formula  space group  observed  method  computed widest gap in the density of states around EF [eV]  computed gap between the highest occupied and lowest unoccupied levels [eV]
SbSI (antimony sulphoiodide)  Pnma  optical gap = 1.95 eV (paraelectric, 300 K, optical absorption edge)  r2SCAN meta-GGA  1.844  1.844